DFT results

Ag, Ag-vacancy-assisted migration of Ag-site Pt by r2SCAN meta-GGA → barrier to long-range migration in three dimensions 1.20 eV, highest transition-state energy among solute hops 1.20 eV, activation energy for diffusion (E_a) 2.04 eV, vacancy formation energy E_f 0.86 eV, binding energy of the solute-vacancy pair (positive when bound) 0.02 eV [experiment: Ag (Fm-3m): activation energy of diffusion = 2.44 eV (for Pt)]
α-Al₂O₃, C_Al-Si_Al complex by HSE06 hybrid DFT (remark: C_Al–Si_Al(-2) has rearranged away from the named sites; the host may rearrange around C_Al–Si_Al(-2)) → transition level ε(−1/−2) measured from the VBM 5.72 eV, transition level ε(−1/−2) measured down from the CBM 2.38 eV